DFT results

CHf$_2$S MAX phase [P6$_3$/mmc, #194]
functional: r²SCAN, for the best-conducting or the mean polarisation
remark: above a zero of ε1 at 0.84 eV that is too damped to count
energy of the lowest plasmon for the best-conducting or the mean polarisation: 21.56 eV

tetragonal HoNiSb$_2$ (holmium nickel antimonide) [P4/nmm, #129]
functional: r²SCAN, for the best-conducting or the mean polarisation
remark: above a zero of ε1 at 2.19 eV that is too damped to count
energy of the lowest plasmon for the best-conducting or the mean polarisation: 16.35 eV

TiOF [P4/mmm]
functional: r²SCAN, for the best-conducting or the mean polarisation
energy of the lowest plasmon for the best-conducting or the mean polarisation: 3.05 eV

trigonal AgSn$_2$Se$_3$ (silver tin selenide) [P$\bar{3}$m1, #164]
functional: r²SCAN+rVV10, for the best-conducting or the mean polarisation
energy of the lowest plasmon for the best-conducting or the mean polarisation: 1.08 eV

cubic intermetallic SrNdPt$_4$ [F$\bar{4}$3m, #216]
functional: r²SCAN, for the best-conducting or the mean polarisation
remark: above a zero of ε1 at 0.82 eV that is too damped to count
energy of the lowest plasmon for the best-conducting or the mean polarisation: 12.11 eV

tetragonal Nb$_8$RhSb$_4$Si$_2$ [I$\bar{4}$2m, #121]
functional: r²SCAN, for the best-conducting or the mean polarisation
remark: above a zero of ε1 at 0.63 eV that is too damped to count
energy of the lowest plasmon for the best-conducting or the mean polarisation: 19.68 eV

tetragonal NaBaNb$_2$O$_6$ (sodium barium niobium oxide) [P4/mmm, #123], wavelength: 633, thickness: 10
functional: r²SCAN, for the best-conducting or the mean polarisation
energy of the lowest plasmon for the best-conducting or the mean polarisation: 1.79 eV

orthorhombic Ti$_3$IrO (titanium iridium oxide) [Cmcm, #63]
functional: r²SCAN, for the best-conducting or the mean polarisation
remark: above a zero of ε1 at 0.74 eV that is too damped to count
energy of the lowest plasmon for the best-conducting or the mean polarisation: 9.07 eV

rhombohedral AsSc$_3$Te$_2$ [R$\bar{3}$m, #166]
functional: r²SCAN, for the best-conducting or the mean polarisation
remark: above a zero of ε1 at 1.41 eV that is too damped to count
energy of the lowest plasmon for the best-conducting or the mean polarisation: 16.95 eV

orthorhombic SbSc$_6$Se$_4$ [Cmcm, #63]
functional: r²SCAN+rVV10, for the best-conducting or the mean polarisation
remark: above a zero of ε1 at 2.11 eV that is too damped to count
energy of the lowest plasmon for the best-conducting or the mean polarisation: 17.54 eV

D022-Ga$_3$Ti
functional: r²SCAN, for the best-conducting or the mean polarisation
remark: above a zero of ε1 at 0.97 eV that is too damped to count
energy of the lowest plasmon for the best-conducting or the mean polarisation: 15.15 eV

tetragonal Pd$_3$Te (palladium telluride) [I$\bar{4}$, #82]
functional: r²SCAN, for the best-conducting or the mean polarisation
remark: above a zero of ε1 at 0.21 eV that is too damped to count
energy of the lowest plasmon for the best-conducting or the mean polarisation: 16.59 eV

hexagonal NTa$_2$ [P$\bar{3}$1m, #162]
functional: r²SCAN, for the best-conducting or the mean polarisation
remark: above a zero of ε1 at 1.11 eV that is too damped to count
energy of the lowest plasmon for the best-conducting or the mean polarisation: 21.26 eV

rhombohedral NOTi$_3$ [R3c, #161]
functional: r²SCAN, for the best-conducting or the mean polarisation
remark: above a zero of ε1 at 0.51 eV that is too damped to count
energy of the lowest plasmon for the best-conducting or the mean polarisation: 13.72 eV

orthorhombic AsSc$_4$Se$_2$ [Cmcm, #63]
functional: r²SCAN, for the best-conducting or the mean polarisation
remark: above a zero of ε1 at 0.52 eV that is too damped to count
energy of the lowest plasmon for the best-conducting or the mean polarisation: 17.41 eV

Mn3CoB4 [Pm]
functional: r²SCAN, for the best-conducting or the mean polarisation
remark: above a zero of ε1 at 0.53 eV that is too damped to count
energy of the lowest plasmon for the best-conducting or the mean polarisation: 10.60 eV

hexagonal intermetallic Zr$_6$MnBi$_2$ [P$\bar{6}$2m, #189]
functional: r²SCAN, for the best-conducting or the mean polarisation
remark: above a zero of ε1 at 0.65 eV that is too damped to count
energy of the lowest plasmon for the best-conducting or the mean polarisation: 16.37 eV

hexagonal intermetallic Ca$_5$CuPb$_3$ [P6$_3$/mcm, #193], wavelength: 555, thickness: 200
functional: PBEsol, for the best-conducting or the mean polarisation
remark: above a zero of ε1 at 0.82 eV that is too damped to count
energy of the lowest plasmon for the best-conducting or the mean polarisation: 10.81 eV

rhombohedral Sc$_2$N (scandium nitride) [R$\bar{3}$m, #166]
functional: r²SCAN+rVV10, for the best-conducting or the mean polarisation
remark: above a zero of ε1 at 2.47 eV that is too damped to count
energy of the lowest plasmon for the best-conducting or the mean polarisation: 12.66 eV

La4Te3S [R-3m]
functional: r²SCAN, for the best-conducting or the mean polarisation
remark: above a zero of ε1 at 1.92 eV that is too damped to count
energy of the lowest plasmon for the best-conducting or the mean polarisation: 10.58 eV

orthorhombic AuGeTe [Pmn2$_1$, #31]
functional: r²SCAN, for the best-conducting or the mean polarisation
energy of the lowest plasmon for the best-conducting or the mean polarisation: 1.08 eV

tetragonal MnNi$_6$Ge (manganese nickel germanide) [P4/mmm, #123]
functional: r²SCAN, for the best-conducting or the mean polarisation
remark: above a zero of ε1 at 1.41 eV that is too damped to count
energy of the lowest plasmon for the best-conducting or the mean polarisation: 16.89 eV

rhombohedral intermetallic TmLu$_2$Fe$_9$ [R$\bar{3}$m, #166]
functional: r²SCAN, for the best-conducting or the mean polarisation
remark: above a zero of ε1 at 1.25 eV that is too damped to count
energy of the lowest plasmon for the best-conducting or the mean polarisation: 8.82 eV

tetragonal intermetallic MnCo$_5$Ga$_6$ [P4/mmm, #123]
functional: r²SCAN, for the best-conducting or the mean polarisation
remark: above a zero of ε1 at 1.58 eV that is too damped to count
energy of the lowest plasmon for the best-conducting or the mean polarisation: 18.50 eV

LaMgCu2 [P63/mmc]
functional: r²SCAN, for the best-conducting or the mean polarisation
remark: above a zero of ε1 at 3.95 eV that is too damped to count
energy of the lowest plasmon for the best-conducting or the mean polarisation: 11.79 eV

orthorhombic VMoAs$_2$ (vanadium molybdenum arsenide) [Pmc2$_1$, #26]
functional: r²SCAN, for the best-conducting or the mean polarisation
remark: above a zero of ε1 at 5.08 eV that is too damped to count
energy of the lowest plasmon for the best-conducting or the mean polarisation: 21.34 eV

tetragonal intermetallic PaRhAl$_5$ [P4/mmm, #123]
functional: r²SCAN, for the best-conducting or the mean polarisation
remark: above a zero of ε1 at 1.28 eV that is too damped to count
energy of the lowest plasmon for the best-conducting or the mean polarisation: 16.60 eV

AlB2-type TiB2 [P6/mmm]
functional: r²SCAN, for the best-conducting or the mean polarisation
remark: above a zero of ε1 at 0.56 eV that is too damped to count
energy of the lowest plasmon for the best-conducting or the mean polarisation: 23.12 eV

orthorhombic NbWB (niobium tungsten boride) [Cmcm, #63], wavelength: 555, thickness: 200
functional: PBEsol, for the best-conducting or the mean polarisation
remark: above a zero of ε1 at 1.12 eV that is too damped to count
energy of the lowest plasmon for the best-conducting or the mean polarisation: 23.35 eV

tetragonal CuIn$_2$Se$_4$ (copper indium selenide) [I$\bar{4}$, #82]
functional: r²SCAN+rVV10, for the best-conducting or the mean polarisation
energy of the lowest plasmon for the best-conducting or the mean polarisation: 1.24 eV

V5GaC2 [Immm], wavelength: 633, thickness: 10
functional: r²SCAN, for the best-conducting or the mean polarisation
remark: above a zero of ε1 at 1.08 eV that is too damped to count
energy of the lowest plasmon for the best-conducting or the mean polarisation: 22.05 eV

FeCo2 [P4/mmm]
functional: r²SCAN, for the best-conducting or the mean polarisation
remark: above a zero of ε1 at 2.16 eV that is too damped to count
energy of the lowest plasmon for the best-conducting or the mean polarisation: 15.71 eV